DFT results

PBEsol ΔSCF on r²SCAN+rVV10 geometries predicts that a surface Mo atom (bonded to 2 O and 10 Mo, and to N of the adsorbate; 1.0 Å below the adsorbate-free surface's top heavy atom) beside reacted ZrCp(NMe2)3 (split into C9H17N2Zr (on Mo and O) and C2H6N (on Mo)) on Mo(110)-(2×1) with 0.5 ML of O in threefold hollow sites (adsorption density 0.89 nm⁻²) (remark: its lab check passed, but had no case like this; other products may be lower) has a Mo 3d5/2 binding energy (referenced to the Fermi level, calibrated to one measured line) of 228.35 eV and a Mo 3d5/2 binding energy shift relative to the substrate peak of 0.45 eV.